{"formula": "Ta2Co", "sg": "I4/mcm", "case": "uniaxially strained by +3% along [110]", "expt.": "unstrained Ta2Co (C16, I4/mcm): band gap = 0 eV (a metal, no gap)", "xc": "PBEsol+DMFT", "calculated E_gap [eV]": 0.00}